DFT results

formula, symmetry, theory, result
C₈H₁₆O₅Sn, C2/c, r²SCAN+rVV10, carbon 2p occupation number per atom 2.9; C 2p-band center vs. VBM (occupied states) -4.07 eV; oxygen 2p occupation number per atom 4.7; O 2p-band center vs. VBM (occupied states) -3.86 eV
BiMg₂SbO₆, R3, r2SCAN, antimony 5p occupation number per atom 1.1; Sb 5p-band center vs. VBM (occupied states) -5.03 eV; oxygen 2p occupation number per atom 5.2; O 2p-band center vs. VBM (occupied states) -2.95 eV
YPd5Ga, P4/mmm, r2SCAN, gallium 4p occupation number per atom 2.1; centre of gravity of the occupied Ga 4p states with respect to the Fermi energy -3.01 eV
calcite-type AlBO3, R-3c, r2SCAN, aluminum 3p occupation number per atom 0.7; Al 3p-band center vs. VBM (occupied states) -4.59 eV; boron 2p occupation number per atom 1.0; B 2p-band center vs. VBM (occupied states) -5.04 eV; oxygen 2p occupation number per atom 5.0; O 2p-band center vs. VBM (occupied states) -3.31 eV
TiPdAg₂, P4mm, r2SCAN, titanium 3d occupation number per atom 2.8; centre of gravity of the occupied Ti 3d states with respect to the Fermi energy -1.73 eV; palladium 4d occupation number per atom 9.3; centre of gravity of the occupied Pd 4d states with respect to the Fermi energy -3.30 eV; silver 4d occupation number per atom 9.8; centre of gravity of the occupied Ag 4d states with respect to the Fermi energy -4.84 eV
C30H20Cd3N14S12, P-1, r²SCAN+rVV10, hydrogen 1s occupation number per atom 0.6; H 1s-band center vs. VBM (occupied states) -6.86 eV; sulfur 3p occupation number per atom 4.3; S 3p-band center vs. VBM (occupied states) -2.47 eV
Zn₂Fe₃RhO₈, R3̄m, r²SCAN+U, zinc 3d occupation number per atom 9.9; Zn 3d-band center vs. VBM (occupied states) -5.37 eV; iron 3d occupation number per atom 5.6; Fe 3d-band center vs. VBM (occupied states) -6.46 eV; rhodium 4d occupation number per atom 7.3; Rh 4d-band center vs. VBM (occupied states) -2.12 eV
La₅PtAg₂, Pbam, r2SCAN, silver 4d occupation number per atom 9.7; centre of gravity of the occupied Ag 4d states with respect to the Fermi energy -5.07 eV
V₄O₃F₉, P1, r²SCAN+U, vanadium 3d occupation number per atom 2.9; V 3d-band center vs. VBM (occupied states) -3.37 eV; oxygen 2p occupation number per atom 4.6; O 2p-band center vs. VBM (occupied states) -3.64 eV; fluorine 2p occupation number per atom 5.6; F 2p-band center vs. VBM (occupied states) -4.95 eV
Li₃Pd₂Sn, Fddd, r2SCAN, palladium 4d occupation number per atom 9.5; centre of gravity of the occupied Pd 4d states with respect to the Fermi energy -3.04 eV; tin 5s occupation number per atom 1.4; centre of gravity of the occupied Sn 5s states with respect to the Fermi energy -8.02 eV; tin 5p occupation number per atom 3.3; centre of gravity of the occupied Sn 5p states with respect to the Fermi energy -2.98 eV
LaRh2B2N, I4/mmm, r2SCAN, boron 2p occupation number per atom 2.1; centre of gravity of the occupied B 2p states with respect to the Fermi energy -4.96 eV; nitrogen 2p occupation number per atom 4.1; centre of gravity of the occupied N 2p states with respect to the Fermi energy -5.86 eV
C₈H₁₈N₃OP, P1̄, r²SCAN+rVV10, oxygen 2p occupation number per atom 5.0; O 2p-band center vs. VBM (occupied states) -2.38 eV; nitrogen 2p occupation number per atom 3.9; N 2p-band center vs. VBM (occupied states) -3.43 eV
Li₂NiPdCd₂In₂, P4̄m2, r2SCAN, indium 5s occupation number per atom 1.4; centre of gravity of the occupied In 5s states with respect to the Fermi energy -5.95 eV; indium 5p occupation number per atom 2.9; centre of gravity of the occupied In 5p states with respect to the Fermi energy -2.75 eV
CsRbY₂S₄, P6̄m2, r²SCAN+rVV10, cesium 5p occupation number per atom 5.9; Cs 5p-band center vs. VBM (occupied states) -7.91 eV; rubidium 4p occupation number per atom 6.0; Rb 4p-band center vs. VBM (occupied states) -10.07 eV; yttrium 4d occupation number per atom 1.7; sulfur 3p occupation number per atom 5.0
Sc₃TiNi₄, P4/mmm, r2SCAN, scandium 3d occupation number per atom 2.0; centre of gravity of the occupied Sc 3d states with respect to the Fermi energy -2.25 eV; titanium 3d occupation number per atom 2.9; centre of gravity of the occupied Ti 3d states with respect to the Fermi energy -2.41 eV; nickel 3d occupation number per atom 8.9; centre of gravity of the occupied Ni 3d states with respect to the Fermi energy -2.25 eV
Sr6AgIn5, Cmmm, r2SCAN, silver 4d occupation number per atom 9.9; centre of gravity of the occupied Ag 4d states with respect to the Fermi energy -4.64 eV; indium 5s occupation number per atom 1.6; centre of gravity of the occupied In 5s states with respect to the Fermi energy -5.16 eV; indium 5p occupation number per atom 2.7; centre of gravity of the occupied In 5p states with respect to the Fermi energy -1.21 eV